First-principles data

SbIO5 in C2/c
functional: HSE06 hybrid DFT
calculated smallest valence-to-conduction band separation at the same k-point: 3.68 eV
density ρ: 5.77 g/cm³